DFT results

According to SCAN+rVV10, a substitutional Fe impurity at the Pt site (Fe_Pt) (site 2 of 5) in CrPt12Pd3 in P4/mmm (8.33% Fe) has a density of states within about 0.4 eV of the Fermi level of 0.988 states/eV per atom, a spin polarisation near the Fermi level of 9.29 %, a net spin moment of the cell of 9.206 μB and a largest spin moment on one atom of 3.543 μB. According to DFT-HSE06, a neutral Pt interstitial (Pt_i) in PtGaAl4 in Fddd (24-atom cell) has a density of states within about 0.4 eV of the Fermi level of 0.170 states/eV per atom. At the vdW-DF level, AgSn4 in Ccce shows a density of states within about 0.4 eV of the Fermi level of 0.497 states/eV per atom. At the DFT-r2SCAN level, a neutral Ga-on-Hf antisite in Hf3Co2Ga4 in P3 (27-atom cell) shows a density of states within about 0.4 eV of the Fermi level of 0.483 states/eV per atom. At the DFT-PBEsol level, a substitutional Zr impurity at the Cr site (Zr_Cr) in A15 Cr3Rh (1 in 24) (remark: doubtful) shows a density of states within about 0.4 eV of the Fermi level of 1.408 states/eV per atom, a spin polarisation near the Fermi level of 0.43 %, a net spin moment of the cell of 1.742 μB and a largest spin moment on one atom of 0.680 μB. According to DFT (LDA), a neutral vacant Si site (Va_Si) (site 4 of 6) in SnSi3C in Cm (30-atom cell) (remark: doubtful: this method may have relaxed the cell to another structure than the given one) has a density of states within about 0.4 eV of the Fermi level of 0.144 states/eV per atom. According to GAM, Bi3Se3O in P63/m (remark: doubtful) has a density of states within about 0.4 eV of the Fermi level of 0.326 states/eV per atom. At the r2SCAN+D3(BJ) level, Pd2AgZn in P4/mmm shows a density of states within about 0.4 eV of the Fermi level of 0.228 states/eV per atom. According to DFT-PBEsol, a substitutional Ir impurity at the Pt site (Ir_Pt) (site 1 of 5) in WPt14Pd in P4/mmm (1 in 28) has a density of states within about 0.4 eV of the Fermi level of 1.174 states/eV per atom. According to HISS, a neutral Cu vacancy in LaCuAuGe2 in I-4m2 (25-atom cell) has a density of states within about 0.4 eV of the Fermi level of 0.254 states/eV per atom. According to DFT-PBEsol, LiFePb2O6 in R3 has a density of states within about 0.4 eV of the Fermi level of 0.311 states/eV per atom, a spin polarisation near the Fermi level of -60.99 % and a largest spin moment on one atom of 1.399 μB. According to DFT-r2SCAN, a substitutional Mo impurity at the Hf site (Mo_Hf) (site 1 of 2) in Hf2CSe in R3m (1 in 14) has a density of states within about 0.4 eV of the Fermi level of 0.237 states/eV per atom. According to optB86b-vdW, a substitutional W impurity at the vanadium site (W_V) in VCr2AlB4 in Pmmm (1 in 4) has a density of states within about 0.4 eV of the Fermi level of 0.390 states/eV per atom. At the WC level, PdNi2Ag3In9 in P3m1 shows a density of states within about 0.4 eV of the Fermi level of 0.318 states/eV per atom. According to DFT-HSE06, a substitutional In impurity at the Ge site (In_Ge) in CaNiGe in P4/nmm (1 in 8) has a density of states within about 0.4 eV of the Fermi level of 0.421 states/eV per atom. At the DFT-r2SCAN level, Ti2MnRh2AuAl2 in P-4m2 shows a density of states within about 0.4 eV of the Fermi level of 0.364 states/eV per atom. According to DFT-PBEsol, a neutral vacant Al site (Va_Al) in ScCu9Al2 in C2/m (36-atom cell) has a density of states within about 0.4 eV of the Fermi level of 0.461 states/eV per atom. According to DFT-HSE06, a substitutional Si impurity at the Sb site (Si_Sb) in Zr5RuSb3 in P63/mcm (1 in 12) has a density of states within about 0.4 eV of the Fermi level of 0.510 states/eV per atom. According to BEEF-vdW, SrCu3O4 in P4/mmm has a density of states within about 0.4 eV of the Fermi level of 0.299 states/eV per atom, a spin polarisation near the Fermi level of 24.05 % and a largest spin moment on one atom of 0.441 μB. According to DFT-PBEsol, ordered Mg4.75Cd0.25Au3 in P312 (remark: doubtful) has a density of states within about 0.4 eV of the Fermi level of 0.326 states/eV per atom. According to DFT-PBEsol, a neutral O interstitial in Sc2GeTe in R-3m (28-atom cell) has a density of states within about 0.4 eV of the Fermi level of 0.257 states/eV per atom. At the rev-vdW-DF2 level, δ-Pd2Al3 in P-3m1 shows a density of states within about 0.4 eV of the Fermi level of 0.238 states/eV per atom. At the rVV10 level, a substitutional Sb impurity at the S site (Sb_S) (site 1 of 7) in ordered MoVS3.5Se0.5 in P1 (1 in 14) shows a density of states within about 0.4 eV of the Fermi level of 0.586 states/eV per atom. According to WC, Fe14CoNi in I4/mmm has a density of states within about 0.4 eV of the Fermi level of 0.975 states/eV per atom, a spin polarisation near the Fermi level of 8.29 % and a largest spin moment on one atom of 2.403 μB.